Within TASK, O vacancy in the vicinity of the a-InGa₃Zn₂O₈/a-HfO₂ interface (a-HfO₂ side, 2.0 Å from interface 1, local coordination 3 Hf + 1 Zn) (remark: one site in one model; shallow levels aren't counted; includes a wider rearrangement of the stack; a lower structure may be missing) is found to have a q for E_VBM ≤ EF ≤ E_CBM in a-InGa₃Zn₂O₈ of 2 e. Within TASK, O vacancy in the vicinity of the a-InGa₃Zn₂O₈/a-Al₂O₃ interface (0.4 Å deep in a-Al₂O₃, measured from interface 2) (remark: one site in one model; shallow levels aren't counted; includes a wider rearrangement of the stack; a lower structure may be missing) is found to have a q for E_VBM ≤ EF ≤ E_CBM in a-InGa₃Zn₂O₈ of 2 e.